[r2SCAN+rVV10] Cu1 Se1 Te2 Tl1 Zr1 (No. 63): electrons per atom (filled shells, Tl 6s) = 1.9, band centre from the valence band top (filled shells, Tl 6s) = -5.37 eV, electrons per atom (filled shells, Tl 6p) = 1.1, electrons per atom (filled shells, Cu 3d) = 9.7, band centre from the valence band top (filled shells, Cu 3d) = -2.76 eV, electrons per atom (filled shells, Zr 4d) = 2.9